First-principles data

Formula	Case	Method	Remark	Result
gaseous PhOMe	name: anisole	ωB97M-V//ωB97X-D3(BJ)	the ion is at best metastable	proportion of C 2p character in the extra electron's orbital at the fragmented anion geometry 65 %; proportion of O 2p character in the extra electron's orbital at the fragmented anion geometry 33 %; RMS radius of the excess-electron orbital in the fragmented anion 2.1 angstrom
gaseous CF3OCHF2	name: difluoromethyl trifluoromethyl ether	ωB97M-V//ωB97X-D3(BJ)	-	proportion of C 2p character in the extra electron's orbital at the fragmented anion geometry 39 %; proportion of O 2p character in the extra electron's orbital at the fragmented anion geometry 34 %; proportion of F 2p character in the extra electron's orbital at the fragmented anion geometry 21 %; RMS radius of the excess-electron orbital in the fragmented anion 2.0 angstrom
gaseous Pd(CO)4	name: tetracarbonylpalladium	ωB97M-V//ωB97X-D3(BJ)	-	proportion of C 2p character in the extra electron's orbital at the fragmented anion geometry 65 %; proportion of O 2p character in the extra electron's orbital at the fragmented anion geometry 22 %; excess-electron orbital weight outside the occupied shells of the isolated atoms (dissociated anion) 13 %; RMS radius of the excess-electron orbital in the fragmented anion 2.5 angstrom
gaseous Ni(CO)3(NCMe)	name: (acetonitrile)tricarbonylnickel	ωB97M-V//ωB97X-D3(BJ)	-	proportion of C 2p character in the extra electron's orbital at the fragmented anion geometry 64 %; proportion of O 2p character in the extra electron's orbital at the fragmented anion geometry 24 %; excess-electron orbital weight outside the occupied shells of the isolated atoms (dissociated anion) 12 %; RMS radius of the excess-electron orbital in the fragmented anion 2.3 angstrom
gaseous Pt(CO)2(NH3)	name: amminedicarbonylplatinum	ωB97M-V//ωB97X-D3(BJ)	-	proportion of C 2p character in the extra electron's orbital at the fragmented anion geometry 64 %; proportion of O 2p character in the extra electron's orbital at the fragmented anion geometry 23 %; excess-electron orbital weight outside the occupied shells of the isolated atoms (dissociated anion) 13 %; RMS radius of the excess-electron orbital in the fragmented anion 2.4 angstrom
gaseous Ni(CO)3(NH3)	name: amminetricarbonylnickel	ωB97M-V//ωB97X-D3(BJ)	-	proportion of C 2p character in the extra electron's orbital at the fragmented anion geometry 63 %; proportion of O 2p character in the extra electron's orbital at the fragmented anion geometry 23 %; excess-electron orbital weight outside the occupied shells of the isolated atoms (dissociated anion) 11 %; RMS radius of the excess-electron orbital in the fragmented anion 2.3 angstrom
gaseous Mo(C2H4)(CO)5	name: pentacarbonyl(ethylene)molybdenum	ωB97M-V//ωB97X-D3(BJ)	-	proportion of C 2p character in the extra electron's orbital at the fragmented anion geometry 48 %; proportion of Mo 4d character in the extra electron's orbital at the fragmented anion geometry 20 %; proportion of O 2p character in the extra electron's orbital at the fragmented anion geometry 19 %; excess-electron orbital weight outside the occupied shells of the isolated atoms (dissociated anion) 7 %; RMS radius of the excess-electron orbital in the fragmented anion 2.3 angstrom